Calculated properties

1. monoclinic CsAl2F7 in P2/m, monoclinic: r²SCAN0 net spin moment 0.00 μ_B/atom